According to GGA-PBEsol, TaW4MoN6 (P-6m2) (+3% biaxial strain in the (11-20) plane) has an electronic density of states near the Fermi level (within about 0.4 eV) of 0.507 states/eV per atom, an E(ε) − E(0) of 42.12 meV per atom and a half-trace of the in-plane stress tensor (compression negative) of 21.70 GPa.
According to r2SCAN meta-GGA, MnFeGe2 (P4/mmm, No. 123) (P4/mmm order with 67% unlike pairs) has an electronic density of states near the Fermi level (within about 0.4 eV) of 0.856 states/eV per atom, a spin polarisation of the electronic states near the Fermi level of -23.08 % and a highest spin magnetic moment among all atomic sites of 2.548 μ_B.
At the GGA-PBEsol level, Pd2CuGe (Pmmn) shows an electronic density of states near the Fermi level (within about 0.4 eV) of 0.420 states/eV per atom.
According to GGA-PBEsol, Ru7Si2O12 (C2/c, No. 15) (on the lattice of Fe7Si2O12) has an electronic density of states near the Fermi level (within about 0.4 eV) of 0.739 states/eV per atom, a spin polarisation of the electronic states near the Fermi level of -2.23 % and a highest spin magnetic moment among all atomic sites of 0.179 μ_B.